Computed values

compound & case & theory & remark & result \\
\hline
amorphous phase of InGaZnO₄ (3 K/ps quench) & O atom (of a hydroxyl; neighbours Ga at 1.88 Å (which has 4 O), Zn at 2.09 Å (4 O), Zn at 2.39 Å (4 O); H at 0.974 Å; 0.97 Å from the defect) at interstitial H (charge +1; as a hydroxyl; nearest metals Zn at 2.6 Å, Ga at 2.6 Å, Zn at 2.7 Å, In at 2.8 Å and In at 3.2 Å), broadening = 1 eV, energy calibrated to expt. ZnO peak & r2SCAN with half a core hole & such values missed their lab check; a learned potential made the glass; includes a lasting rearrangement of the glass & X-ray absorption onset E_onset at the O K edge (0.25 Mb criterion) 534.06 eV; intensity-weighted mean energy of the O K-edge absorption (528–548 eV) 540.17 eV; energy position of peak 1 of 2 in the O K-edge X-ray absorption near-edge structure 538.1 eV; energy position of oxygen K-edge XANES peak 2 of 2 540.8 eV \\
amorphous indium gallium oxide with an atomic In:Ga ratio of 1:5 & O atom (neighbours Ga at 1.87 Å (which has 4 O), Ga at 1.94 Å (5 O), Ga at 1.96 Å (5 O)), non-defective cell, melt-quench realization 7, spectrum broadened by 1 eV, photon energies calibrated using the experimental ZnO peak & r2SCAN with half a core hole & such values missed their lab check; a learned potential made the glass & X-ray absorption onset E_onset at the O K edge (0.25 Mb criterion) 532.55 eV; intensity-weighted mean energy of the O K-edge absorption (528–548 eV) 539.20 eV; energy position of peak 1 of 3 in the O K-edge X-ray absorption near-edge structure 535.3 eV; energy position of oxygen K-edge XANES peak 2 of 3 537.9 eV; energy position of peak 3 of 3 in the O K-edge absorption spectrum 540.5 eV \\
amorphous Ga-Zn oxide (Ga:Zn = 2:1) & O atom (neighbours Ga at 1.82 Å (which has 4 O), Ga at 1.83 Å (4 O), Zn at 2.01 Å (5 O)), defect-free, quenched sample 7, 1 eV broadening, energy scale calibrated to ZnO's measured peak & r2SCAN with a full core hole & such values missed their lab check; a learned potential made the glass & X-ray absorption onset E_onset at the O K edge (0.25 Mb criterion) 532.30 eV; intensity-weighted mean energy of the O K-edge absorption (528–548 eV) 538.79 eV; energy position of peak 1 of 4 in the O K-edge X-ray absorption near-edge structure 534.6 eV; energy position of oxygen K-edge XANES peak 2 of 4 536.9 eV; energy position of peak 3 of 4 in the O K-edge absorption spectrum 539.0 eV; E_peak (O K-edge XAS, peak 4 of 4) 544.8 eV \\